Formula & Symmetry & Case & Method & Remark & Theoretical energy gap [eV] \\
\hline
Ta$_2$CN & P$\bar{6}$m2, No. 187 & (11$\bar{2}$0) surface plane, 7.4 Å film & hybrid DFT (HSE06) & - & 0.00 \\
ordered Ba$_{0.5}$Ca$_{0.5}$AgZn & P$\bar{3}$m1, No. 164 & (11$\bar{2}$0) surface plane, 9.3 Å film & HSEsol+SOC & - & 0.00 \\
In$_6$Ga$_2$PtO$_8$ & Fm$\bar{3}$m, No. 225 & - & hybrid DFT (HSE06) & - & 1.60 \\
CsIF6 & R-3 & (11-20) surface, 8.1 Å film & DFT (PBEsol) & - & 4.14 \\
WInO$_4$ & Cmmm, No. 65 & (010) surface plane, 3.5 Å film & DFT (r2SCAN) & - & 0.00 \\
RhCo$_3$Ni$_2$ & P3m1, No. 156 & (11$\bar{2}$0) surface plane, 6.3 Å film & DFT (PBEsol) & - & 0.00 \\
Pd4Pt4Si3Ge & I4mm & - & hybrid DFT (HSE06) & - & 0.00 \\
RhSnPb & Ima2 & - & OFR2 & - & 0.00 \\
Tl$_2$ZnF$_4$ & I4/mmm, No. 139 & (100) surface plane, 10.3 Å film & HISS & - & 4.68 \\
Bi$_4$Sb$_2$S$_2$Te$_7$ & P1, No. 1 & - & DFT-LDA & - & 0.22 \\
Hf$_2$PtGe$_2$ & C2/m, No. 12 & - & r2SCAN+SOC & - & 0.00 \\
TiNi$_4$P$_2$ & P4$_2$/mnm, No. 136 & (001) surface plane, 8.8 Å film & HISS & - & 0.00 \\
RuCu & P$\bar{6}$m2, No. 187 & (11$\bar{2}$0) surface plane, 7.8 Å film & SOGGA & - & 0.00 \\
ordered Na$_{0.25}$Li$_{0.75}$CaTlSn & P$\bar{4}$3m, No. 215 & - & sX-LDA & doubtful: the gap is so narrow that the bands may be crossed or inverted & 0.14 \\
SrZn$_3$ & Pmmn, No. 59 & (100) surface plane, 10.7 Å film & hybrid DFT (HSE06) & - & 0.00 \\
LaYFe$_2$CGe$_2$ & Cm, No. 8 & (010) surface plane, 8.0 Å film & HSEsol & - & 0.00 \\
Hf2VS4Se2 & C2/m & sheet, 2 layers & r2SCAN+D3(BJ) & - & 0.00 \\
AlB$_2$P$_2$As & I$\bar{4}$m2, No. 119 & - & MVS & - & 1.04 \\
Y2PdAs2 & P63mc & - & hybrid DFT (HSE06) & - & 0.00 \\
BaFeSi$_3$ & I4mm, No. 107 & (100) surface plane, 6.4 Å film & DFT (PBEsol) & - & 0.00 \\
CsLiCdTe$_2$ & I$\bar{4}$m2, No. 119 & (100) surface plane, 9.2 Å film & N12-SX & - & 2.63 \\
Cu$_2$CdGeSTe$_3$ & Cm, No. 8 & - & hybrid DFT (HSE06) & - & 0.88 \\
Ba2SnGe & Amm2 & - & hybrid DFT (HSE06) & - & 0.00 \\
TaS$_2$H & R3m, No. 160 & two-dimensional crystal, 1 layer & HSE12 & - & 3.62 \\